[DFT-r2SCAN] Na2TiSb2S6 (C2/m): electron DOS effective mass = 6.8 m_0, effective density of states in the conduction band at 300 K = 4.4e+20 cm^-3, E_CB2 − E_CB1 = 0.00 eV, mh = 0.25 m_0, mdh* = 0.84 m_0, effective density of states in the valence band at 300 K = 1.9e+19 cm^-3
[DFT-r2SCAN] Mg2Zn3Ga2 (C2/m): K0 = 64 GPa
[DFT-r2SCAN] LaCu3S3 (P-31m): average volume per atom = 18.8 A^3/atom
[DFT-r2SCAN] anatase TiO2 (I4_1/amd): Pugh's ductility index (B/G) = 3.22, vl = 8.51 km s⁻¹, shear sound velocity = 3.99 km s⁻¹, average acoustic velocity = 4.49 km s⁻¹, θ_Debye = 594 K, amorphous limit of the lattice thermal conductivity = 1.8 W/m·K; vs experiment: TiO2 (rutile, P42/mnm): longitudinal speed of sound 9400 m/s (average value), transverse speed of sound 5.076 km/s (single crystal, 298 K, Hill average from single-crystal constants, Brillouin scattering), Debye temperature 726 K (derived from elastic constants)
[r2SCAN shifted to the HSE06 gap] Hg2CdO2(SeO4) (P-1): theoretical absorption threshold measured from the band-gap energy = 0.94 eV, direct-transition absorption onset at α = 10 × 10⁴ cm⁻¹ = 4.74 eV, optical absorption coefficient for vertical transitions at a wavelength of 589 nm = 0.00 per μm, limiting efficiency of a 0.5-micrometre-thick solar cell based on the direct absorption spectrum = 1.3 %
[r2SCAN shifted to the HSE06 gap] calcium hafnium molybdenum nitride Ca3Hf3MoN8 (R-3m): theoretical absorption threshold measured from the band-gap energy = 0.44 eV, direct-transition absorption onset at α = 10 × 10⁴ cm⁻¹ = 2.10 eV, optical absorption coefficient for vertical transitions at a wavelength of 589 nm = 10 per μm, limiting efficiency of a 0.5-micrometre-thick solar cell based on the direct absorption spectrum = 20.9 %
[DFT-r2SCAN] barium nickel germanide BaNi2Ge (Pmmn): electric field gradient Vzz at Ba = -18.0 ×10²¹ V/m², asymmetry parameter of the electric field gradient at Ba = 0.12, Ba quadrupolar coupling magnitude = 103 MHz, position of the highest-frequency peak in the barium NQR spectrum = 51.6 MHz, electric field gradient Vzz at Ni = 4.89 ×10²¹ V/m², asymmetry parameter of the electric field gradient at Ni = 0.23
[DFT-r2SCAN] Ca2La3Sn3 (P63/mcm), 119Sn Mössbauer spectrum: Sn isomer shift relative to CaSnO3 or SnO2 = 1.86 mm/s, Sn quadrupole splitting = -0.80 mm/s, electric field gradient Vzz at Sn = 9.12 ×10²¹ V/m², asymmetry parameter of the electric field gradient at Sn = 0.59